DFT results

Technetium incorporated on the titanium sublattice in rutile titanium dioxide (No. 136) (charge -1, spin 1, about D2h symmetry, nucleus: Ti with 6 O at 1.92 to 1.98 Å, 3.6 Å from the atom with the most spin, mean of 4 alike) was studied in r²SCAN on HSE06 geometries (remark: hardly checked against measurements for such a metal; much of the isotropic part may be the PAW potential's error; the orbital term is left out, and may be large; in a test radical the isotropic part was over 25% off the all-electron value), where its isotropic ⁴⁷Ti hyperfine coupling a equals 0.08 MHz.
Within PBEsol on HSE06 geometries, titanium incorporated on the hafnium sublattice in hafnium oxide (HfO2) (No. 29) (charge +2, spin 1, about C1 symmetry, nucleus: Ti with 7 O at 1.91 to 2.25 Å, part of the defect, 2.25 Å from the atom with the most spin) (remark: transition-metal guests' couplings missed their lab check; a lower, rearranged state exists; much of the isotropic part may be the PAW potential's error; the electron may be partly the host's own; the orbital term is left out, and may be large) is found to have an isotropic ⁴⁷Ti hyperfine coupling a of 2.56 MHz.